{"formula": "Sc8N5", "sg": "R-3m, rhombohedral", "xc": "r2SCAN", "resistivity at 300 K [μΩ cm]": 35.0}